DFT results

Crystal & System & Method & Remark & Result \\
\hline
O-precovered Ru(0001) (0.25 ML, hcp sites, 2×2) & I atom (bonded to 3 Ru of the surface) of reacted SiH2I2 (split into HISi (on O and Ru), H (on Ru) and I (on Ru)), coverage 0.99 per nm² & r2SCAN on r2SCAN+rVV10 geometries & other products may be lower & Bader charge on I in the ground state -0.12 e; Q$_{Bader}$ of I (final state, incl. core-hole charge) 0.10 e; ΔN$_{Bader}$ of the adsorbate (core-hole state minus ground state, overestimates charge transfer) 0.81 \\
a-InGaZnO$_4$ obtained at a quenching rate of 270 K ps⁻¹ & O atom (bonded to 1 In and 2 Ga; 3.45 Å from the defect) at an O vacancy (charge 0; the missing O was bonded to 1 In, 1 Ga and 2 Zn; nearest metals Ga at 1.7 Å, In at 1.8 Å, Zn at 2.5 Å, Zn at 2.6 Å and Ga at 3.4 Å) & r²SCAN & not checked against measurements; a learned potential made the glass; with the core hole its sign may differ & O 1s binding energy shift in the initial-state approximation, relative to the O mean in the pristine film 0.08 eV; initial-state contribution to the O 1s binding energy shift, referenced to the same atom with no defect present -0.21 eV \\
silanol-terminated SiO$_2$ (α-cristobalite, (101) face) with 4.9 single ≡Si–OH sites per nm² & Hf atom (in C8H21HfN2O2; bonded to O and 2 N, and to 2 O of the surface) of the adsorbed product of the step O-Hf(NEtMe)3* + glycol → O-Hf(NEtMe)2(OCH2CH2OH)* + HNEtMe (earlier: Hf(NEtMe)4 binds at O-H and loses NEtMe as HNEtMe), coverage 0.61 per nm² & r2SCAN on r2SCAN+rVV10 geometries & the product may have lower forms & Bader charge on Hf in the ground state 2.50 e; Q$_{Bader}$ of Hf (final state, incl. core-hole charge) 2.56 e; ΔN$_{Bader}$ of the adsorbate (core-hole state minus ground state, overestimates charge transfer) 0.23 \\
amorphous HfO$_2$ with a surface OH density of 6.7 nm⁻² & F atom (bonded to W) of intact adsorbed WF6, coverage 0.84 per nm² & r2SCAN on r2SCAN+rVV10 geometries & one small patch, and a learned potential made the glass; partly dissociated, with a bond stretched by over 18%; a bond of the surface opens & Bader charge on F in the ground state -0.67 e; Q$_{Bader}$ of F (final state, incl. core-hole charge) 0.01 e; ΔN$_{Bader}$ of the adsorbate (core-hole state minus ground state, overestimates charge transfer) 0.16 \\